Calculations on Y2B2O4SeS [Cm] with r2SCAN meta-GGA yield a theoretical bandgap of 2.95 eV.